Simulation summary

crystal & symmetry & case & method & result \\
\hline
GaAs & F-43m & interstitial Cu at the As core of the perfect 60° dislocation, Burgers vector 1/2⟨110⟩, line along ⟨110⟩, glide plane (111), core structure: glide set, with a 5/7 ring and a single period, one defect per 16.0 Å of line & r²SCAN & d$_{NN}$(Cu) at the dislocation core, q = +1 2.27 Å; Loewdin partial charge of the copper atom at the dislocation core, for overall defect charge +1 0.74 e; lowest-energy site to core center distance (q = +1) 0.5 Å; excess Voronoi volume, in the undecorated dislocation core, of the lowest-energy site for defect charge +1 1.1 % \\
GaN & #186 & Cu interstitial at a threading edge dislocation, Burgers vector 1/3⟨11-20⟩, line along [0001], glide plane (1-100), core structure: 8 ring, one defect per 10.4 Å of line & r²SCAN & nearest-neighbor distance of Cu in bulk, q = +1 1.99 Å; Löwdin atomic charge on Cu in the bulk (q = +1) 0.98 e \\